Simulation summary

- bare W(110), surface W atom (bonded to H and 10 W, and to C of the adsorbate; level with the adsorbate-free surface's top heavy atom) beside intact adsorbed MeCHO, coverage 0.88 per nm²: r2SCAN+rVV10 W–H bond length 1.96 Å, smallest bond length d(W–W) 2.66 Å, longest W–W bond length 3.31 Å, W(surface)-C(adsorbate) bond distance 2.29 Å